r2SCAN gives Li2ZnCl4 in Fd-3m a single-particle level of the hole polaron measured from the VBM of 2.65 eV and an energy gain upon hole self-trapping of 0.88 eV.
r2SCAN gives the (111) face of MgNi₂ in Fd-3m an E_surf of 1.9 J/m^2.
r2SCAN predicts that NaMgIrH₆ in F-43m has a formation energy of -0.4 eV/atom.
r2SCAN predicts that KSrTaO₄ in I4mm has a calculated bandgap energy of 2.5 eV.